Simulation summary

| formula | symmetry | method | RbCdSbCl₆–RbCdSbBr₆ mixing energy (P312 endmembers as reference) [meV/atom] |
|---|---|---|---|
| CdRbSbBr₃Cl₃ | P1 | OFR2 | -1.361 |